Simulation summary

We ran r2SCAN-D4//ωB97X-D3(BJ) on gaseous MgH(NHMe) (name: hydrido(methylamido)magnesium) (remark: not checked against measurements) and found that its vertical ionization energy is 7.86 eV, its adiabatic ionization energy is 7.57 eV, its adiabatic electron affinity is 0.36 eV and its anion vertical detachment energy is 0.84 eV. When gaseous GaI2 (name: gallium diiodide) is calculated with ωB97M-V//ωB97X-D3(BJ) (remark: not checked against measurements), the vertical ionization energy is 8.25 eV, the adiabatic ionization energy is 7.42 eV and the adiabatic electron affinity is 3.22 eV. When gaseous SF2 (name: sulfur difluoride) is calculated with CCSD(T)//ωB97X-D3(BJ) (remark: not checked against measurements), the vertical ionization energy is 10.29 eV and the anion vertical detachment energy is 3.20 eV. When gaseous TeOBr (name: bromooxotellurium) is calculated with ωB97M-V//ωB97X-D3(BJ) (remark: not checked against measurements), the vertical ionization energy is 9.16 eV, the adiabatic ionization energy is 9.07 eV and the vertical electron affinity is 2.07 eV. When gaseous PtF2 (name: platinum difluoride) is calculated with B2GP-PLYP-D3(BJ)//ωB97X-D3(BJ) (remark: not checked against measurements), the vertical ionization energy is 11.50 eV, the adiabatic ionization energy is 11.42 eV, the vertical electron affinity is 3.04 eV, the adiabatic electron affinity is 3.24 eV and the anion vertical detachment energy is 3.49 eV. When gaseous SiMe2Et (name: ethyldimethylsilicon) is calculated with CCSD(T)//ωB97X-D3(BJ) (remark: not checked against measurements), the vertical ionization energy is 7.22 eV, the adiabatic ionization energy is 6.18 eV, the vertical electron affinity is 0.40 eV and the anion vertical detachment energy is 1.48 eV. We ran r2SCAN-D4//ωB97X-D3(BJ) on gaseous La(SH)3 (name: tris(sulfanyl)lanthanum) (remark: not checked against measurements) and found that its vertical ionization energy is 8.67 eV, its adiabatic ionization energy is 8.16 eV, its vertical electron affinity is 1.15 eV, its adiabatic electron affinity is 1.34 eV and its anion vertical detachment energy is 1.66 eV. We ran r2SCAN-D4//ωB97X-D3(BJ) on gaseous RuO2(OH) (name: hydroxodioxoruthenium) (remark: not checked against measurements; the double hybrid and the other functionals disagree) and found that its vertical ionization energy is 10.02 eV.